* SnCuSc (P6_3mc), compare: structure: BEEF-vdW against the same structure relaxed again energy in BEEF-vdW above the lower structure in its try's report -5 meV per atom